{"formula": "hydrogen-terminated germanium (111) surface with one H on each topmost atom", "case": "recoil ejection of H from the surface, outermost H atom with 1 H-Ge bond to the surface, recoil along the outward surface normal, 1.25 nm² cell, 0 K", "xc": "r2SCAN molecular dynamics", "remark": "this method missed its lab check on differences between elements' cohesive energies", "recoil energy threshold [eV]": 3.17, "ratio of threshold recoil energy to frozen-atom removal energy": 1.00}
{"formula": "AlN(10-10):OH,H (OH on each top Al, H on each top N)", "case": "recoil ejection of N from the surface, 0.93 nm² slab at 0 K, N launched along the outward normal from 3.08 Å below the top atom, 4 bonds to substrate Al", "xc": "r2SCAN molecular dynamics", "remark": "not checked against measurements; it probably has to squeeze past another atom", "recoil energy threshold [eV]": 18.9, "ratio of threshold recoil energy to frozen-atom removal energy": 1.60}
{"formula": "rearranged form of amorphous HfO2 with F, then modified (O replaced by 2 F: 3.3 per nm²)", "case": "recoil ejection of HfF from the surface, HfF kicked as a whole normal to and out of the surface, 1 Hf-O and 5 Hf-F bonds to the surface, Hf lying 2.21 Å below the top atom, 1.19 nm² lateral cell, 0 K", "xc": "r2SCAN molecular dynamics", "remark": "not checked against measurements; it probably comes clear as an ion, and the cost of making it neutral is counted; may be off, as the trajectory didn't conserve energy well; a learned potential made the glass; the threshold for a recoil of one of its atoms alone could be quite different", "recoil energy threshold for removal of Hf as HfF5 [eV]": 15.0}
{"formula": "rearranged form of fluorinated wurtzite ZnO(10-10), with F", "case": "recoil ejection of O from the surface, 1.34 nm² slab at 0 K, O launched along the outward normal from 1.75 Å below the top atom, 4 bonds to substrate Zn", "xc": "r2SCAN molecular dynamics", "remark": "not checked against measurements", "recoil energy threshold [eV]": 7.71, "ratio of threshold recoil energy to frozen-atom removal energy": 1.10}